Relaxed structures from a DFT study of an O vacancy near the interface of HfO2/SiO2 on Si(001)

They can include metastable forms and reference structures, such as a clean host or a free molecule. Learned potentials proposed many of the starting structures, and made any amorphous part.

A reaction's end (H4Hf33O129Si122), relaxed in HSE06:
288
Lattice="10.8885 0 0 0 10.8885 0 1.0762 -0.3654 37.9438" pbc="T T T"
O 2.863 2.714 0.159
O 8.327 8.104 0.214
Si 4.039 3.838 0.293
Si 9.47 9.256 0.265
Si 1.602 1.718 0.422
Si 2.011 7.045 0.371
Si 4.109 9.382 0.428
Si 7.207 6.966 0.498
Si 7.514 1.788 0.575
Si 9.18 3.563 0.622
Si 0.248 8.136 1.543
Si 2.831 0.043 1.623
Si 8.488 0.006 1.712
Si 5.677 2.768 1.66
Si 3.031 5.452 1.714
Si 5.638 8.185 1.746
Si 8.309 5.376 1.801
Si 0.107 2.75 1.855
Si 4.275 1.368 2.981
Si 9.789 6.784 2.995
Si 1.532 9.52 2.999
Si 7.039 9.562 3.046
Si 1.565 4.148 3.066
Si 4.345 6.791 3.125
Si 9.787 1.281 3.191
Si 6.928 4.094 3.16
Si 5.633 0.015 4.381
Si 2.93 2.73 4.373
Si 8.352 2.694 4.433
Si 0.216 5.478 4.435
Si 2.915 8.177 4.381
Si 8.407 8.155 4.364
Si 5.645 5.456 4.532
Si 0.258 10.824 4.491
Si 1.608 1.362 5.782
Si 6.983 1.352 5.776
Si 4.251 4.07 5.798
Si 9.735 4.079 5.767
Si 1.57 6.834 5.775
Si 7.06 6.825 5.798
Si 4.287 9.531 5.757
Si 9.736 9.486 5.791
Si 8.363 -0.015 7.106
Si 0.214 2.716 7.123
Si 5.638 2.718 7.13
Si 2.909 5.461 7.127
Si 5.663 8.179 7.129
Si 2.953 0.006 7.151
Si 8.394 5.437 7.154
Si 0.207 8.147 7.155
Si 9.717 1.349 8.466
Si 4.314 1.369 8.514
Si 1.561 4.103 8.482
Si 7 4.07 8.488
Si 4.294 6.798 8.482
Si 9.745 6.795 8.527
Si 1.571 9.517 8.489
Si 7.028 9.535 8.495
Si 11.056 -0.033 9.817
Si 8.348 2.694 9.841
Si 2.953 2.773 9.826
Si 5.647 5.433 9.848
Si 2.951 8.169 9.845
Si 5.693 0.014 9.857
Si 11.097 5.429 9.874
Si 8.367 8.164 9.866
Si 1.56 1.368 11.061
Si 9.684 4.071 11.186
Si 1.584 6.808 11.204
Si 6.986 6.802 11.208
Si 4.353 9.525 11.185
Si 7.025 1.347 11.275
Si 4.315 4.094 11.261
Si 9.706 9.525 11.253
Si 2.965 0.074 12.387
Si 11.061 2.643 12.424
Si 5.674 2.717 12.645
Si 8.334 5.446 12.56
Si 2.964 5.505 12.592
Si 5.679 8.17 12.613
Si 11.108 8.16 12.562
Si 8.328 -0.052 12.68
Si 1.533 4.029 13.7
Si 1.666 9.594 13.729
Si 4.276 1.299 13.915
Si 9.78 1.311 13.915
Si 9.727 6.801 13.911
Si 7.008 4.109 14.017
Si 4.253 6.913 14.03
Si 7.002 9.466 14.134
Si 10.929 5.167 15.05
Si 0.555 0.171 15.145
Si 2.623 2.502 15.058
Si 8.72 2.952 15.178
Si 3.279 8.767 15.203
Si 5.096 10.386 15.214
Si 5.846 5.761 15.296
Si 8.239 7.833 15.441
O 1.561 1.377 15.579
O 9.835 4.071 15.648
O 7.058 6.756 15.746
H 0.823 5.793 16.137
O 3.047 3.292 16.411
O 8.177 2.183 16.515
O 11.205 10.243 16.548
H 5.374 -0.074 16.615
O 5.098 5.414 16.701
O 2.499 8.66 16.674
O 8.916 8.091 16.922
Si 1.292 9.366 17.522
O 6.48 3.578 17.855
Si 7.854 2.736 18.001
Si 2.582 3.374 17.957
O 10.039 5.923 17.978
O 1.066 3.987 18.067
Si 5.306 4.657 18.104
Si 9.791 7.513 18.17
O 11.23 8.249 18.201
O 9.219 3.49 18.484
O 2.65 1.909 18.608
O 3.826 4.206 18.616
Si 10.501 4.506 18.633
O 1.965 10.266 18.684
O 7.417 1.554 18.988
O 5.934 5.581 19.276
Si 2.045 0.752 19.543
O 9.009 7.764 19.597
O 11.421 1.241 19.899
O 6.61 10.132 20.007
O 10.722 4.75 20.203
Si 7.479 0.606 20.281
O 9.068 0.297 20.463
Si 6.388 5.234 20.79
O 2.892 0.571 20.898
Si 10.351 1.043 21.064
O 7.831 4.59 21.074
Si 9.204 8.017 21.19
Hf 5.984 8.85 21.336
O 5.304 4.204 21.447
O 6.373 6.713 21.476
O 10.385 8.96 21.55
O 7.014 1.267 21.669
O 3.25 5.764 21.707
Hf 9.72 4.492 21.817
O 10.024 2.442 21.894
O 4.14 8.258 21.896
O 7.863 8.598 22.018
O 9.325 6.611 22.052
O 2.943 3.125 22.223
Si 3.928 4.388 22.23
O 1.551 7.714 22.168
O 10.969 0.285 22.355
Si 3.012 7.205 22.386
O 5.32 10.362 22.594
Hf 3.155 1.023 22.812
O 11.287 4.818 23.145
Hf 0.67 9.25 23.125
Hf 7.59 6.677 23.302
O 2.553 9.963 23.331
Hf 6.556 0.865 23.562
O 1.568 1.833 23.701
O 6.469 5.072 23.816
O 3.861 4.621 23.881
O 8.853 4.896 23.927
Hf 10.416 1.566 23.955
O 8.394 2.034 24.009
O 5.882 7.659 24.01
O 3.351 7.233 24.058
Hf 4.43 9.222 24.126
Hf 1.851 3.834 24.175
Hf 10.426 6.042 24.73
O 11.446 7.844 24.66
O 10.626 10.632 24.743
O 8.724 7.458 24.779
O 6.194 10.152 24.913
O 3.763 0.444 24.984
Hf 7.482 3.643 24.98
Hf 5.05 5.973 24.99
O 11.005 3.094 25.259
O 6.548 1.691 25.52
O 1.38 5.507 25.454
Hf 4.544 2.258 25.764
O 2.701 3.036 25.901
O 5.59 4.063 25.928
Hf 2.146 7.341 26.003
O 3.691 8.829 26.013
O 6.69 6.31 26.331
O 3.758 6.073 26.51
O 8.598 9.779 26.53
O 9.786 6.016 26.606
Hf 6.804 -0.24 26.761
O 1.456 0.799 26.836
Hf 8.301 7.599 26.78
Hf 10.515 10.445 26.784
O 7.973 3.765 26.89
O 1.27 9.142 26.87
Hf 3.014 10.507 26.904
O 9.931 1.476 27.043
Hf 0.928 2.736 27.158
O 4.692 0.875 27.34
O 6.499 8.831 27.574
Hf 6.507 4.929 27.882
O 9.971 7.949 28.025
O 1.94 6.925 28.065
O 7.252 1.156 28.177
O 10.376 3.932 28.201
O 2.233 3.813 28.321
Hf 8.86 2.518 28.365
O 4.91 3.662 28.431
Hf 3.368 5.494 28.485
O 8.022 6.184 28.54
Hf 9.952 5.877 28.747
O 5.216 6.399 28.85
O 2.774 9.754 28.846
O 10.62 10.346 28.869
Hf 0.828 8.531 28.97
Hf 5.599 1.886 29.215
O 0.928 1.886 29.354
O 7.292 3.485 29.407
Hf 5.765 8.338 29.397
O 5.402 10.501 29.663
O 3.727 1.524 29.895
O 11.066 6.957 30.11
Hf 2.359 2.992 30.201
O 9.267 1.89 30.255
O 2.908 5.123 30.373
O 7.375 8.224 30.381
Hf 3.597 10.382 30.517
Hf 10.892 0.507 30.574
O 9.545 4.663 30.765
O 4.399 8.495 30.888
O 0.926 9.377 30.875
O 5.856 2.507 31.247
Hf 7.933 3.259 31.393
O 1.946 0.865 31.604
O 1.07 3.708 31.661
Si 7.721 8.423 31.944
Si 10.59 4.513 31.976
O 3.517 3.404 32.061
O 7.078 4.935 32.093
Hf 11.171 7.883 32.136
O 9.182 7.866 32.193
O 9.886 0.109 32.269
O 2.406 7.229 32.261
O 7.473 9.968 32.322
Si 4.832 2.611 32.516
Hf 2.526 5.205 32.457
O 7.829 1.724 32.626
O 11.251 5.831 32.614
O 3.216 9.856 32.696
O 6.518 7.605 32.764
Si 8.42 0.264 32.923
O 4.25 1.134 32.882
O 4.741 5.971 32.949
Si 2.743 0.488 32.993
Hf 4.064 7.971 32.962
O 9.794 3.605 33.092
Si 6.389 5.955 33.101
O 5.431 3.314 33.857
O 11.188 8.72 33.934
O 1.923 0.79 34.313
O 2.451 5.223 34.417
O 8.275 0.082 34.545
O 7.195 5.851 34.514
Si 9.999 3.444 34.75
O 3.427 7.636 34.817
O 11.52 2.887 35.101
O 3.493 2.525 35.344
O 8.806 2.51 35.266
O 9.636 4.912 35.305
O 9.268 7.461 35.254
Si 5.116 2.788 35.383
Si 2.456 6.471 35.438
Si 10.76 8.139 35.367
O 6.212 1.572 35.517
Si 1.962 1.949 35.457
Si 8.489 6.062 35.486
Si 7.824 1.249 35.563
O 11.839 6.994 35.728
O 5.439 3.783 36.634
O 10.805 9.212 36.615
O 1.876 1.249 36.914
O 2.878 5.903 36.902
O 7.862 6 36.981
O 8.157 0.792 37.065
H 10.731 3.616 37.232
H 5.833 9.59 37.162
O 4.1 7.888 37.9
